First-principles data

1. Ag1 La10 Pb6 Zn1 (space group P-31m, No. 162): r²SCAN+SOC (remark: doubtful: the cell and its end members may not have kept one structure) mixing energy relative to La<sub>5</sub>ZnPb<sub>3</sub> and La<sub>5</sub>AgPb<sub>3</sub> in the P63/mcm structure 2.169 meV/atom